Q: What does r²SCAN give for ZnCuSrF₇ (Imma, orthorhombic)?
A: The atomic volume is 14 Å³/atom.